compound & space group & theory & remark & result \\
\hline
Ca$_4$Ta$_6$O$_{19}$ & I23 & r2SCAN & signs depend on the cell's orientation & r$_{41}$^el 0.49 pm/V \\
InAl$_3$Te$_4$ & P6$_3$mc & r2SCAN and r2SCAN+rVV10 & signs depend on the cell's orientation & r$_{33}$^el -1.23 pm/V; r$_{13}$^el 0.01 pm/V; r$_{51}$^el 0.02 pm/V \\